Computed values

An In atom (bonded to 7 O; to 6 O without the defect; 2.57 Å from the defect) at interstitial H (charge -1; as a hydroxyl; nearest metals In at 2.6 Å, Zn at 2.6 Å, Ga at 2.7 Å, In at 2.7 Å and In at 2.7 Å) in InGaZnO4 with an amorphous structure was studied in HSE06 on r²SCAN geometries (remark: such values missed their lab check, which had only other elements; a learned potential made the glass; metals trap two of the electrons, and in HSE06 such forms are almost never as stable as charge +1), where its quadrupole coupling constant C_Q of ¹¹⁵In equals -303 MHz.